Computed values

trigonal Ga1 Ir1 O6 Sr1 (P312, no. 149); HSE03; DOS within ~0.4 eV of E_F 0.183 states/eV per atom
monoclinic C5 Ta2 Zr3 (C2/m, no. 12), substitutional W impurity at the Ta site (WTa), substituted fraction x = 1/6; vdW-DF-cx; DOS within ~0.4 eV of E_F 0.283 states/eV per atom
hexagonal Al1 C1 N2 Ti4 (P63/mmc, no. 194), substitutional Pb impurity at the Al site (PbAl), with 12.5% lead; r2SCAN+SOC; DOS within ~0.4 eV of E_F 0.381 states/eV per atom
tetragonal Fe1 Nb14 W1 (P4/mmm, no. 123); HSE; DOS within ~0.4 eV of E_F 0.938 states/eV per atom
tetragonal B1 Cr2 (I4/mcm, no. 140), substitutional Ti impurity at the Cr site (TiCr), substituted fraction x = 1/16; r²SCAN; DOS within ~0.4 eV of E_F 0.734 states/eV per atom
hexagonal Co7 Fe1 (P-6m2, no. 187); r2SCAN+SOC; DOS within ~0.4 eV of E_F 0.815 states/eV per atom; largest single-site spin moment (m_max) 2.762 Bohr magnetons; magnitude of the largest atomic orbital magnetic moment 0.084 Bohr magnetons
tetragonal Ba1 Ge3 Zn1 (I4mm, no. 107), substitutional Au impurity at the Zn site (AuZn), substituted fraction x = 1/5; BEEF-vdW; DOS within ~0.4 eV of E_F 0.323 states/eV per atom
Sr2Pt2GaSn3 (P1); r²SCAN; DOS within ~0.4 eV of E_F 0.336 states/eV per atom
rhombohedral Cu2 Ge2 Mg2 Y1 (R-3m, no. 166), substitutional As impurity at the Ge site (AsGe), substituted fraction x = 1/14; TM; DOS within ~0.4 eV of E_F 0.227 states/eV per atom
orthorhombic Ca4 In15 Rh4 Sn1 (Amm2, no. 38); MS-B86bl; DOS within ~0.4 eV of E_F 0.237 states/eV per atom
trigonal Hf1 Pt4 S2 Se8 (P-3m1, no. 164), neutral missing S atom (VS), 45 atoms/cell; rVV10; DOS within ~0.4 eV of E_F 0.262 states/eV per atom
monoclinic C6 Si5 W1 (P2, no. 3), substitutional B impurity at the C site (BC) (next to 3 Si and 1 W), substituted fraction x = 1/12; HSE; DOS within ~0.4 eV of E_F 0.271 states/eV per atom